First-principles data

[r2SCAN] O vacancy with added S near the amorphous SiO2/amorphous InGaZnO4 interface, depth in a-InGaZnO4 = 0.8 Å, relative to interface 1 (remark: one site in one model; a lower structure may be missing; the passivant doesn't stay bonded at the defect; includes a wider rearrangement of the stack; an unsure charge correction; its depth differs with its charge; not checked against measurements): sulfur binding energy (positive when bound, relative to the free atom) for E_F at the top of the valence band of amorphous InGaZnO4 = 7.86 eV, dissociation energy for release of a free S atom, E_F at midgap of a-InGaZnO4 = 4.84 eV
[HISS] regular Si-Si bond + S, near the SiO2/Si0.75Ge0.25(001) interface (Si0.75Ge0.25 strained to Si), Si0.75Ge0.25 side of interface 1, d = 1.6 Å (remark: one site in one model; not checked against measurements): S binding energy at fixed charge state q = 0 (free-atom reference, positive = bound) = 3.47 eV, energy released on binding a free S atom when E_F lies at the top of the Si0.75Ge0.25 valence band = 3.47 eV, BE w.r.t. free S atom (positive = bound, midgap E_F in Si0.75Ge0.25) = 3.47 eV, E_b vs. free S atom (E_F = E_c of Si0.75Ge0.25, > 0 if bound) = 3.47 eV